Computed values

[HSE06] orthorhombic MgHfPt2SbAs (space group Fdd2, No. 43) (remark: doubtful: it includes the strain energy of another functional's geometry): energy relative to the composition-weighted average of MgHfPt2Sb2 and MgHfPt2As2 in their I-42d forms = 16.49 meV/atom